DFT results

| Formula | Symmetry | Method | Remark | Result |
|---|---|---|---|---|
| Ru4FeGa5 | P4/mmm | PET-OMat-S (machine-learned potential) | - | arithmetic mean of the Voigt and Reuss shear moduli 65.62 GPa; Young's modulus (Voigt–Reuss–Hill average) 173.6 GPa; elastic stiffness constant C11 222.0 GPa; elastic stiffness constant C12 112.5 GPa; elastic stiffness constant C13 140.2 GPa; elastic stiffness constant C33 248.7 GPa |
| Ba4Cu | Fdd2 | MACE-MPA-0 (machine-learned potential) | - | arithmetic mean of the Voigt and Reuss shear moduli 5.76 GPa; Young's modulus (Voigt–Reuss–Hill average) 14.37 GPa; Poisson's ratio from the Hill-averaged bulk and shear moduli 0.248; longitudinal acoustic velocity (polycrystalline average) 2.147 km/s; polycrystalline transverse sound velocity 1.244 km/s; ΘD (elastic) 108.3 K |
| Ni2Ir2GeSi | P4/mmm | MACE-MPA-0 (machine-learned potential) | - | arithmetic mean of the Voigt and Reuss shear moduli 57.09 GPa; Young's modulus (Voigt–Reuss–Hill average) 155.1 GPa; elastic stiffness constant C11 270.2 GPa; elastic stiffness constant C12 159.9 GPa; elastic stiffness constant C13 125.3 GPa; elastic stiffness constant C33 280.7 GPa |
| CrIn₁₂ | #204 | SevenNet-l3i5 (machine-learned potential) | not the ground state | arithmetic mean of the Voigt and Reuss shear moduli 2.15 GPa; Young's modulus (Voigt–Reuss–Hill average) 6.34 GPa; elastic stiffness constant C11 43.18 GPa; elastic stiffness constant C12 38.36 GPa; elastic stiffness constant C44 2.00 GPa; Poisson's ratio from the Hill-averaged bulk and shear moduli 0.474 |
| AuK₂ | #191 | PET-OMAD-S (machine-learned potential) | - | arithmetic mean of the Voigt and Reuss shear moduli 4.92 GPa; Young's modulus (Voigt–Reuss–Hill average) 12.98 GPa; elastic stiffness constant C11 21.16 GPa; elastic stiffness constant C12 18.28 GPa; elastic stiffness constant C13 0.61 GPa; elastic stiffness constant C33 27.71 GPa |
| Co₂NiRu | #8 | PET-OMat-S (machine-learned potential) | - | arithmetic mean of the Voigt and Reuss shear moduli 102.9 GPa; Young's modulus (Voigt–Reuss–Hill average) 257.1 GPa; Poisson's ratio from the Hill-averaged bulk and shear moduli 0.249; longitudinal acoustic velocity (polycrystalline average) 5.573 km/s; polycrystalline transverse sound velocity 3.221 km/s; ΘD (elastic) 470.0 K |
| Al3Co | Immm | MACE-MPA-0 (machine-learned potential) | - | arithmetic mean of the Voigt and Reuss shear moduli 59.35 GPa; Young's modulus (Voigt–Reuss–Hill average) 150.9 GPa; Poisson's ratio from the Hill-averaged bulk and shear moduli 0.271; longitudinal acoustic velocity (polycrystalline average) 7.001 km/s; polycrystalline transverse sound velocity 3.924 km/s; ΘD (elastic) 526.5 K |
| HfAu8 | I4/mmm | MACE-MPA-0 (machine-learned potential) | - | arithmetic mean of the Voigt and Reuss shear moduli 22.04 GPa; Young's modulus (Voigt–Reuss–Hill average) 62.62 GPa; elastic stiffness constant C11 158.6 GPa; elastic stiffness constant C12 112.7 GPa; elastic stiffness constant C13 123.0 GPa; elastic stiffness constant C33 151.9 GPa |
| FLiPbTe | #129 | DFT-PBEsol | - | arithmetic mean of the Voigt and Reuss shear moduli 21.14 GPa; Young's modulus (Voigt–Reuss–Hill average) 55.10 GPa; elastic stiffness constant C11 82.09 GPa; elastic stiffness constant C12 31.95 GPa; elastic stiffness constant C13 35.07 GPa |
| Ca2MgCu2 | Immm | PET-OMat-S (machine-learned potential) | - | arithmetic mean of the Voigt and Reuss shear moduli 19.11 GPa; Young's modulus (Voigt–Reuss–Hill average) 49.43 GPa; Poisson's ratio from the Hill-averaged bulk and shear moduli 0.293; longitudinal acoustic velocity (polycrystalline average) 4.425 km/s; polycrystalline transverse sound velocity 2.394 km/s; ΘD (elastic) 279.4 K |
| CoIr₂Mo | #63 | MACE-MPA-0 (machine-learned potential) | - | arithmetic mean of the Voigt and Reuss shear moduli 177.1 GPa; Young's modulus (Voigt–Reuss–Hill average) 449.8 GPa; Poisson's ratio from the Hill-averaged bulk and shear moduli 0.270; longitudinal acoustic velocity (polycrystalline average) 5.852 km/s; polycrystalline transverse sound velocity 3.287 km/s; ΘD (elastic) 455.6 K |
| CdHg2ZnTe4 | I-4 | Stillinger-Weber (force field) | - | arithmetic mean of the Voigt and Reuss shear moduli 17.12 GPa; Young's modulus (Voigt–Reuss–Hill average) 45.55 GPa; elastic stiffness constant C11 62.49 GPa; elastic stiffness constant C12 36.09 GPa; elastic stiffness constant C13 36.03 GPa; elastic stiffness constant C33 62.18 GPa |